Computed values

Crystal, Symmetry, Case, Functional, Result
GaAl2As2Sb, I-4m2, -, PET-OMAD-S+D3(BJ) (machine-learned potential), C44 43.50 GPa; Hill-averaged Poisson ratio 0.284; H_V (empirical estimate) 4.870 GPa; longitudinal sound velocity v_l (polycrystalline) 4.852 km/s; transverse acoustic velocity v_T in polycrystalline form 2.664 km/s; Θ_D (elastic) 306.2 K
PdTi, P4/mmm, same cell size and shape as PdCd, GGA-PBEsol, C44 54.31 GPa; spin polarization near the Fermi level 3.27 %
Ta3NbC4, P4/mmm, -, PET-OMAD-S (machine-learned potential), C44 104.8 GPa; Hill-averaged Poisson ratio 0.284; longitudinal sound velocity v_l (polycrystalline) 6.210 km/s; transverse acoustic velocity v_T in polycrystalline form 3.409 km/s; Θ_D (elastic) 509.3 K
ZrTaC2, P4/mmm, -, PET-OMat-S (machine-learned potential), C44 167.2 GPa; Hill-averaged Poisson ratio 0.216; longitudinal sound velocity v_l (polycrystalline) 7.099 km/s; transverse acoustic velocity v_T in polycrystalline form 4.274 km/s; Θ_D (elastic) 614.2 K
defect chalcopyrite CdGa2Se4, -, -, PET-OMAD-S (machine-learned potential), C44 28.68 GPa; Hill-averaged Poisson ratio 0.264; longitudinal sound velocity v_l (polycrystalline) 3.412 km/s; transverse acoustic velocity v_T in polycrystalline form 1.932 km/s; Θ_D (elastic) 217.9 K
TaRuRhTi, P4mm, -, PET-OMat-S (machine-learned potential), C44 67.53 GPa; Hill-averaged Poisson ratio 0.352; longitudinal sound velocity v_l (polycrystalline) 5.146 km/s; transverse acoustic velocity v_T in polycrystalline form 2.461 km/s; Θ_D (elastic) 331.2 K
LiIrAl2, Fm-3m, -, GGA-PBEsol, C44 112.5 GPa; Hill-averaged Poisson ratio 0.298; longitudinal sound velocity v_l (polycrystalline) 5.506 km/s; transverse acoustic velocity v_T in polycrystalline form 2.955 km/s; Θ_D (elastic) 413.0 K
Ti2NbAl5, P4/mmm, -, PET-OMAD-S (machine-learned potential), C44 89.12 GPa; Hill-averaged Poisson ratio 0.229; longitudinal sound velocity v_l (polycrystalline) 6.886 km/s; transverse acoustic velocity v_T in polycrystalline form 4.083 km/s; Θ_D (elastic) 537.0 K
NiCu2Zn, P4/mmm, -, PET-OMAD-S (machine-learned potential), C44 92.45 GPa; Hill-averaged Poisson ratio 0.319; longitudinal sound velocity v_l (polycrystalline) 5.178 km/s; transverse acoustic velocity v_T in polycrystalline form 2.668 km/s; Θ_D (elastic) 395.2 K
AgAl, P-3m1, -, PET-OMAD-S (machine-learned potential), C44 10.25 GPa; Hill-averaged Poisson ratio 0.408; longitudinal sound velocity v_l (polycrystalline) 4.263 km/s; transverse acoustic velocity v_T in polycrystalline form 1.678 km/s; Θ_D (elastic) 223.4 K
NaMgAs, P4/nmm, -, PET-OMAD-S (machine-learned potential), C44 13.66 GPa; Hill-averaged Poisson ratio 0.258; longitudinal sound velocity v_l (polycrystalline) 4.386 km/s; transverse acoustic velocity v_T in polycrystalline form 2.506 km/s; Θ_D (elastic) 292.5 K